B2AlN3 in I-4m2, (100) surface, 5.4 Å film by PBE0@PBE => calculated band gap 4.38 eV
MoSe2, atomically thin sheet by HSE06@PBE => calculated band gap 1.93 eV